Task: estimate the r2SCAN+U result for K4NaPu3O12 (C2/m, no. 12).
Answer: V_zz(Na) -0.122 ×10²¹ V/m², η_Q(Na) 0.01, Na quadrupolar coupling constant C_Q (absolute value) 0.308 MHz and frequency of the uppermost Na NQR line 0.154 MHz

Task: estimate the r2SCAN+rVV10 result for C12H16N2O5S (P-1, no. 2).
Answer: V_zz(S) 2.29 ×10²¹ V/m², η_Q(S) 0.24, S quadrupolar coupling constant C_Q (absolute value) 3.84 MHz and frequency of the uppermost S NQR line 1.94 MHz

Q: What does r2SCAN+U+rVV10 give for LiV3Cl8 (R-3m, no. 166)?
A: The V_zz(Li) is 0.00 ×10²¹ V/m², the V_zz(V) is -1.78 ×10²¹ V/m², the η_Q(V) is 0.59, the V quadrupolar coupling constant C_Q (absolute value) is 2.24 MHz and the frequency of the uppermost V NQR line is 0.463 MHz.

Q: What does r2SCAN+rVV10 give for NaIn4I5 (I4/m, no. 87)?
A: The V_zz(Na) is 0.49 ×10²¹ V/m², the η_Q(Na) is 0.00, the Na quadrupolar coupling constant C_Q (absolute value) is 1.23 MHz, the frequency of the uppermost Na NQR line is 0.614 MHz, the V_zz(In) is 0.84 ×10²¹ V/m² and the η_Q(In) is 0.69.

Task: estimate the DFT-r2SCAN result for Sc(HPO4)(H2PO4)·H2O (P21/c).
Answer: V_zz(Sc) -2.22 ×10²¹ V/m², η_Q(Sc) 0.62, Sc quadrupolar coupling constant C_Q (absolute value) 11.8 MHz and frequency of the uppermost Sc NQR line 2.43 MHz

Task: estimate the r2SCAN+rVV10 result for Cs2AgLaI6 (P-3m1, no. 164).
Answer: V_zz(La) -2.12 ×10²¹ V/m², η_Q(La) 0.00, La quadrupolar coupling constant C_Q (absolute value) 10.5 MHz, frequency of the uppermost La NQR line 2.26 MHz, V_zz(I) 9.55 ×10²¹ V/m² and η_Q(I) 0.87

Q: What does DFT-r2SCAN give for Pd3Si (C2/m, no. 12)?
A: The V_zz(Si) is -1.92 ×10²¹ V/m² and the η_Q(Si) is 0.02.

Q: What does DFT-r2SCAN give for Hf2VPd4As4 (Pm, no. 6)?
A: The V_zz(V) is 0.76 ×10²¹ V/m², the η_Q(V) is 0.84, the V quadrupolar coupling constant C_Q (absolute value) is 0.954 MHz and the frequency of the uppermost V NQR line is 0.189 MHz.

Task: estimate the DFT-r2SCAN result for ZrAs2O7 (P21/c).
Answer: V_zz(Zr) 1.44 ×10²¹ V/m², η_Q(Zr) 0.71, Zr quadrupolar coupling constant C_Q (absolute value) 6.12 MHz and frequency of the uppermost Zr NQR line 1.70 MHz

Q: What does r2SCAN+rVV10 give for Ag3BiSe3 (R3c, no. 161)?
A: The V_zz(Se) is 15.4 ×10²¹ V/m² and the η_Q(Se) is 0.50.

Q: What does DFT-r2SCAN give for AuBe5-type UNi5?
A: The V_zz(U) is 0.00 ×10²¹ V/m².

Task: estimate the DFT-r2SCAN result for Zr4PtAl (I422, no. 97).
Answer: V_zz(Zr) -7.26 ×10²¹ V/m², η_Q(Zr) 0.99, Zr quadrupolar coupling constant C_Q (absolute value) 30.9 MHz, frequency of the uppermost Zr NQR line 8.19 MHz, V_zz(Al) 1.66 ×10²¹ V/m² and η_Q(Al) 0.00